Within PBEsol, the (001) facet of monoclinic Si (silicon) [C2/m, no. 12] (H-terminated 7.9 Å slab) is found to have an ionization potential of 4.97 eV.
The (110) surface of In2PAs [I-42d] (12.9 Å film) was studied in PBEsol, where its ionization potential equals 4.96 eV.